First-principles data

Within PBE+U, orthorhombic FeCaSiO₄ [Pnma] is found to have an atomic volume of 12.9 Å3/atom.